GGA-PBEsol predicts that HfAl (space group No. 187) has a density of states N(E) averaged over approximately EF ± 0.2 eV of 1.094 states/eV per atom and a Fermi-surface average of vF of 3.773 10⁵ m/s.
SevenNet-l3i5 (machine-learned potential) predicts that Au3NbSe3S (space group No. 160) (remark: without LO-TO splitting) has a highest Γ-point phonon frequency of 348 1/cm.